SevenNet-0 (machine-learned potential) gives tetragonal SrGe$_{2}$ (strontium digermanide) (I4$_{1}$/amd, no. 141) a formation energy from the elements of -0.5 eV/atom.
DFT-LDA gives HgGeS (P3m1) (remark: doubtful: it relaxed to a cell whose proportions differ from the given one's by over 8%) a formation energy from the elements of -0.1 eV/atom.